First-principles data

We ran r2SCAN on a Vac_Zn^{×} center (site 1 of 5) in ordered Mg0.125Zn0.875O in Cm (32 atoms/cell) and found that its net spin moment of the cell is 1.981 μB and its largest spin moment on one atom is 0.369 μB.

We ran r2SCAN on a Vac_Zn^{×} center (site 1 of 5) in Zn5MgS2Se4 in Cm (24 atoms/cell) (remark: doubtful: the moment doesn't fit the electron count, so bands are partly filled on this k-mesh) and found that its net spin moment of the cell is 1.444 μB and its largest spin moment on one atom is 0.267 μB.

We ran PBEsol on Hf substituting for Nb (site 2 of 5) in Nb5CrCN5 in Pm (1 in 10) (remark: not the ground state; doubtful) and found that its net spin moment of the cell is 5.307 μB.

We ran PBEsol on a Bi_Te center (site 5 of 7) in Zn2Cd5Te7 in R3m (on 1 of 21 sublattice sites) (remark: doubtful: the moment doesn't fit the electron count, so bands are partly filled on this k-mesh) and found that its net spin moment of the cell is 0.555 μB and its largest spin moment on one atom is 0.107 μB.

We ran WC on a Zn_Ga center in a sheet of ordered In0.75Ga0.25Se0.75S0.25 (on 1 of 4 sublattice sites) and found that its net spin moment of the cell is 1 μB and its largest spin moment on one atom is 0.241 μB.

We ran N12 on a Co_i^{×} center in rock-salt InN in Fm-3m (32 atoms/cell) (remark: doubtful: the moment doesn't fit the electron count, so bands are partly filled on this k-mesh) and found that its net spin moment of the cell is 1.2 μB and its largest spin moment on one atom is 0.744 μB.

We ran r2SCAN on a Va_Zr^{×} center in VZrO4 in P2/c (24 atoms/cell) and found that its net spin moment of the cell is 0.000 μB and its largest spin moment on one atom is 0.000 μB.

When a neutral Li interstitial in LuPO4 in I41/a (24-atom cell) is calculated with r²SCAN+D3(BJ), the net spin moment of the cell is 1 μB and the largest spin moment on one atom is 0.155 μB.

We ran PBEsol on a Br_S center (site 3 of 3) in PbAg2GeS4 in Ama2 (12.5% Br doping) and found that its net spin moment of the cell is 1 μB and its largest spin moment on one atom is 0.188 μB.

When a P_Se center (site 3 of 4) in ordered W0.25Mo0.75Se2 in P-6m2 (12.5% P doping) is calculated with optB88-vdW (remark: doubtful), the net spin moment of the cell is 0.193 μB and the largest spin moment on one atom is 0.081 μB.

When an As_Te center (site 3 of 4) in Zn6MgS3Te4 in Cm (on 1 of 12 sublattice sites) is calculated with r²SCAN+D3(BJ) (remark: doubtful), the net spin moment of the cell is 0.250 μB and the largest spin moment on one atom is 0.051 μB.

When a W_Ge center in pyrite-type GeN2 (on 1 of 8 sublattice sites) is calculated with PBEsol, the net spin moment of the cell is 2 μB and the largest spin moment on one atom is 0.999 μB.